DFT (r2SCAN) gives the (001) surface of K2NiF4-type Ba₂ZrO₄ a r2SCAN Ead(H₂O) of -0.98 eV.
DFT (r2SCAN) predicts that the (331) surface of cadmium telluride (CdTe) (remark: may be polar) has a surface energy γ of 0.38 J m-2.